OFR2 gives a neutral N interstitial in K2HfTaO6 (Fm-3m) (40-atom cell) a D(E) averaged from about 0.4 eV below to about 0.4 eV above EF of 0.228 states/eV per atom.
PBEsol predicts that BaSr2Au3O6 (C2/m) has a mean atomic volume of 20.4 Å^3/atom.